First-principles data

Formula	Space group	System	Method	Remark	Result
fluorine–gold neutral-atom pair in isolation	-	lowest state identified, atoms colliding head-on, vs. initial relative kinetic energy	scalar-relativistic Hartree-Fock	not checked against measurements	r_min at 1000 eV 0.511 angstrom; r_min at 3000 eV 0.3476 angstrom
cyclo[CH(O)CH2CH2CHCHCH]* + * → cyclo[CCHCH(O)CH2CH2CH]* + H* over W(110)	-	-	r2SCAN+rVV10//rev-vdW-DF2	not checked against measurements	reaction energy with each species adsorbed separately -0.69 eV
a single Ni adatom on bare InP(110)	-	including any reaction with the surface	r2SCAN+rVV10	this method missed its lab check; an atom lies within the surface; it reacts with the surface, and a lower structure may well be missing	E_b = E_slab + E_atom − E_slab+atom 3.69 eV
initially bare wurtzite ZnO(10-10), after replacing 4.5 O per nm² by 2 Cl each	-	reaction O(surface) + 2 HCl(g) → 2 Cl(surface) + H2O(g), 1.34 nm² cell	HSE06//r2SCAN+rVV10	not checked against measurements; a rebuilt layer, which a real surface needn't reach	mean energy of reaction for building up this coverage from zero -2.18 eV; mean energy change of the reaction on going from 3.0 nm⁻² to this coverage -1.80 eV
the reaction Ru(acac)* → Ru* + acac* on Ru(10-11)	-	acac: acetylacetonate	harmonic transition-state theory on optB88-vdW//rev-vdW-DF2	the same calculation in rev-vdW-DF2 missed its lab check on barriers; close to its periodic image, so may depend on the cell's size; the barrier may be too low, as DFT didn't follow the whole path	log10(k_f/s⁻¹) at 200 °C 5.3; log10(k_f/s⁻¹) at 300 °C 6.5; log10(k_f/s⁻¹) at 400 °C 7.3
gaseous CuBr2	-	name: copper dibromide	PBE0-D3(BJ)//ωB97X-D3(BJ)	not checked against measurements; the double hybrid and the other functionals disagree; a ground state's spin is unsure	ionization energy (adiabatic) 10.11 eV
non-crystalline Al2O3 with 7.2 surface OH groups per square nanometer	-	Mo(CO)6 adsorbed on a full inhibitor layer of trichloro(propyl)silane (bound by Si(nPr)Cl3 + H* → SiC3H7Cl2* + HCl; 2.7 per nm²), 1.11 nm² supercell	HSE06-D3(BJ)//r2SCAN+rVV10	not checked against measurements; one patch of a glass that a learned potential made; the slab has a lower form	non-dissociative adsorption energy (negative if bound) -0.78 eV
hexagonal molybdenum monophosphide	P-6m2, hexagonal	free-standing [0001] NW (diameter 0.96 nm), longitudinal transport at 300 K, one 16-atom Mo8P8 unit per period	r²SCAN	not checked against measurements; magnetic here, unlike the bulk, perhaps spuriously; functionals differ widely on its moments	ballistic conductance G_b 3.54 G₀; conductance per unit cross-section in the ballistic limit 0.378 ×10¹⁵ S/m²; ballistic conductance per unit area relative to bulk 0.514; conductivity relative to bulk at the same constant relaxation time 0.291; percentage of ballistic conductance carried by majority-spin electrons 68 %